monoclinic Li₂TiSe₃ [C2/m] / r²SCAN / formation energy per atom: -1.4 eV atom⁻¹
tetragonal Ca₂BiSb₂ [P4/mbm] / r²SCAN+rVV10 / formation energy per atom: -0.8 eV atom⁻¹
tetragonal SrIrAuGa₂ [P4/nmm] / r²SCAN / formation energy per atom: -0.6 eV atom⁻¹
monoclinic Ag₃InCl₆ [P2₁/c] / r²SCAN / formation energy per atom: -0.9 eV atom⁻¹
YRhH3 [Cmcm] / r²SCAN / formation energy per atom: -0.7 eV atom⁻¹
EuSnF7 [P21/c] / r²SCAN / formation energy per atom: -3.3 eV atom⁻¹
tetragonal SrCoIn₅ [P4/mmm] / r²SCAN / formation energy per atom: -0.2 eV atom⁻¹
monoclinic Tb₄Si₃S₁₂ [P2₁/c] / r²SCAN / formation energy per atom: -1.6 eV atom⁻¹
orthorhombic BaSr₂ [Cmcm] / r²SCAN / formation energy per atom: 0.0 eV atom⁻¹
monoclinic YAu₆Sn [C2/m] / r²SCAN / formation energy per atom: -0.4 eV atom⁻¹
trigonal PdSb₂O₆ [P3̄1m] / r²SCAN / formation energy per atom: -1.2 eV atom⁻¹
monoclinic Ca₂NiGa₂ [C2/m] / r²SCAN / formation energy per atom: -0.5 eV atom⁻¹
monoclinic C₄H₈Cd₃N₆O₁₀S₂ [P2₁/c] / r²SCAN+rVV10 / formation energy per atom: -0.8 eV atom⁻¹
triclinic CsGaCl₃ [P1̄] / r²SCAN+rVV10 / formation energy per atom: -1.8 eV atom⁻¹
YGeBi [Cmcm] / r²SCAN+rVV10 / formation energy per atom: -0.7 eV atom⁻¹
trigonal Sr₆Rh₂Ag [P3̄1m] / r²SCAN / formation energy per atom: -0.2 eV atom⁻¹
monoclinic BaInBi₂ [C2/c] / r²SCAN+rVV10 / formation energy per atom: -0.6 eV atom⁻¹
rhombohedral W₂Mo₅ [R3̄m] / r²SCAN / formation energy per atom: 0.0 eV atom⁻¹
monoclinic Mg₂Zn₂Ga₇ [C2/m] / r²SCAN / formation energy per atom: 0.0 eV atom⁻¹
lisitsynite (KSi₂BO₆) / r²SCAN / formation energy per atom: -2.9 eV atom⁻¹
tetragonal Y₂TiPd₉ [P4/mmm] / r²SCAN / formation energy per atom: -0.8 eV atom⁻¹
tetragonal Ca₅Pt₃ [I4/mcm] / r²SCAN / formation energy per atom: -0.8 eV atom⁻¹
tetragonal ZnNi₂O₄ [I4₁/a] / r²SCAN+U / formation energy per atom: -1.2 eV atom⁻¹
triclinic C₁₈H₁₈BNO [P1̄] / r²SCAN+rVV10 / formation energy per atom: 0.0 eV atom⁻¹